Simulation summary

formula	case	theory	remark	segregation energy from layer 9 to the surface layer, negative if favorable [eV]	ΔE_seg (L9 → L3, sub-dimer-row site), <0 favourable [eV]
clean Si(001)-(2×1) under +3.0% biaxial strain	neutral S atom on Si's site, periodic surface cell, 2.51 nm²	RPBE//r2SCAN+rVV10	r2SCAN+rVV10 missed its lab check; a bare dimer is flat rather than buckled in some state; on this stretched face a flat dimer may be lower; the dopant has lost some of that site's bonds; the reference's carrier lies at the surface, so it depends on that one's depth	-2.71	-1.14
clean Ge(001)-(2×1) under −3.0% biaxial strain	neutral Bi atom on Ge's site, periodic surface cell, 1.20 nm²	r2SCAN+rVV10	this method missed its lab check; includes a rearrangement of the surface	-2.31	-0.52